Calculations on an O atom (bonded to 2 In and 1 Ga; 2.55 Å from the defect) at an O vacancy holding one H (charge +1; as H on metal; the missing O was bonded to 3 In and 1 Ga; nearest metals Ga at 1.9 Å, In at 2.2 Å, In at 2.5 Å, In at 2.8 Å and In at 3.2 Å) in amorphous oxide of In and Ga in the atomic ratio 1:1 with LAK on r2SCAN geometries (remark: such values missed their lab check; a learned potential made the glass) yield a quadrupole coupling C_Q of ¹⁷O of 4.84 MHz.
With LAK on r2SCAN geometries, we obtain for an O atom (bonded to 4 Zn; 3.09 Å from the defect) at an O vacancy holding one H (charge +1; as H on metal; the missing O was bonded to 1 In and 2 Zn; nearest metals Zn at 1.8 Å, In at 2.2 Å, Zn at 2.3 Å, In at 2.8 Å and Ga at 3.1 Å) in a-InGaZnO4 cooled at a rate of 270 × 10¹² K/s (remark: such values missed their lab check; a learned potential made the glass; includes a lasting rearrangement of the glass) a quadrupole coupling C_Q of ¹⁷O of 3.77 MHz.